DFT results

* amorphous In-Zn oxide (In:Zn = 1:5), O atom (bonded to 4 Zn; 3.83 Å from the defect) at interstitial H (charge -1; as a hydroxyl; nearest metals Zn at 2.0 Å, Zn at 2.3 Å, Zn at 2.5 Å, Zn at 2.5 Å and Zn at 2.8 Å): r²SCAN (remark: such values missed their lab check; a learned potential made the glass; it may ionize in a larger cell; metals trap two of the electrons, and in HSE06 such forms are almost never as stable as charge +1) quadrupole coupling C_Q of ¹⁷O -0.92 MHz, field-gradient asymmetry η 0.63
* m-HfO2(001) on a-SiO2, O atom (bonded to 1 Si at 1.62 Å and 1 Hf at 1.97 Å with an angle of 105°; 3.2 Å from the defect's centre; 0.4 Å into the amorphous SiO2 from the interface) at an O vacancy with 2 Al in place of 2 Hf beside it (charge -2; 1.3 Å into the monoclinic HfO2 from the interface) in a stack: PBEsol ΔSCF on HSE06 geometries (remark: atoms' shifts narrowly missed their lab check; one small model of the interface; includes a wider rearrangement of the stack) core-level O 1s binding-energy shift (relative to the same atom without the defect) -1.71 eV, initial-state part of the O 1s shift (relative to the same atom without the defect) -1.59 eV, final-state (screening) part of the O 1s shift (relative to the same atom without the defect) -0.12 eV
* diamond cubic silicon, complex of a Te substitutional and a Ga substitutional, charge 0, spin 1/2, about C3v symmetry, nucleus: Si with 3 Si at 2.33 to 2.34 Å and 1 Te at 2.62 Å, with the most spin, mean of 3 alike: PBEsol on HSE06 geometries (remark: the cell is far too small for this state; sensitive to the k-mesh; the isotropic part lacks core polarization) isotropic ²⁹Si hyperfine coupling a -6.14 MHz, axial ²⁹Si hyperfine coupling b (A∥ = a + 2b) -6.38 MHz
* reaction MoCpN* + H* → MoN* + CpH* on Mo/N-terminated β-Mo2N(001): optB88-vdW//rev-vdW-DF2 (remark: this method puts whole depositions too far uphill) reaction energy (each species adsorbed separately) 0.51 eV